crystal; symmetry; theory; result
layered antiperovskite Na4OI2; -; r2SCAN; "mean on site force constant (Na) 42 N/m; mean on site force constant (O) 98 N/m; mean on site force constant (I) 32 N/m"
Sr3AlN3; P63/m; r2SCAN; "mean on site force constant (Sr) 107 N/m; mean on site force constant (Al) 330 N/m; mean on site force constant (N) 157 N/m"
cubic Ca6 H1 N1 Sn2; Fm-3m; r2SCAN; "mean on site force constant (Ca) 82 N/m; mean on site force constant (Sn) 62 N/m; mean on site force constant (N) 144 N/m; mean on site force constant (H) 31 N/m"
monoclinic Al1 Ca1 O6 Sc1 Si1; C2; r2SCAN; "mean on site force constant (Ca) 121 N/m; mean on site force constant (Sc) 287 N/m; mean on site force constant (Al) 455 N/m; mean on site force constant (Si) 725 N/m; mean on site force constant (O) 286 N/m"
rhombohedral Ca1 Ge1 O12 S3; R3c; r2SCAN; "mean on site force constant (Ca) 146 N/m; mean on site force constant (Ge) 387 N/m; mean on site force constant (S) 1260 N/m; mean on site force constant (O) 385 N/m"
tetragonal Ga2 Mn1; P4/mmm; r2SCAN; "mean on site force constant (Mn) 186 N/m; mean on site force constant (Ga) 108 N/m"
cubic I1 K3 O1; Pm-3m; r²SCAN+rVV10; "mean on site force constant (K) 35 N/m; mean on site force constant (O) 64 N/m; mean on site force constant (I) 26 N/m"
Ba3AlP3; Cmce; r²SCAN+rVV10; "mean on site force constant (Ba) 62 N/m; mean on site force constant (Al) 152 N/m; mean on site force constant (P) 92 N/m"
trigonal Co1 F6 Mg1 Ni1; P-31c; r²SCAN+U; "mean on site force constant (Mg) 203 N/m; mean on site force constant (Ni) 204 N/m; mean on site force constant (Co) 222 N/m; mean on site force constant (F) 124 N/m"
tetragonal Br1 I1 K6 O2; P4/mmm; r²SCAN+rVV10; "mean on site force constant (K) 35 N/m; mean on site force constant (O) 70 N/m; mean on site force constant (I) 27 N/m; mean on site force constant (Br) 16 N/m"
orthorhombic As2 H1 Li1 Sr3; Pnma; r2SCAN; "mean on site force constant (Li) 50 N/m; mean on site force constant (Sr) 71 N/m; mean on site force constant (As) 74 N/m; mean on site force constant (H) 41 N/m"
monoclinic Cd1 Cu2 S1 Se3 Si1; Cm; r2SCAN; "mean on site force constant (Cu) 60 N/m; mean on site force constant (Cd) 84 N/m; mean on site force constant (Si) 233 N/m; mean on site force constant (Se) 145 N/m; mean on site force constant (S) 159 N/m"